r2SCAN+rVV10 gives C18H10Cl2P2O4 (space group P21/c) a theoretical band gap of 0.00 eV.
DFT (PBEsol) predicts that Ru4Rh3Co (space group Pm, No. 6) ((001) in-plane biaxial strain of +0.8%) has a N(E) within ~0.2 eV of E_F of 1.121 states/eV per atom, a spin polarization P close to the Fermi level of 6.03 %, a largest local magnetic moment (spin contribution) of 1.412 Bohr magnetons, an E(ε) − E(0) of 3.034 meV per atom and a mean in-plane stress σ_∥ (positive = tensile) of 4.745 GPa.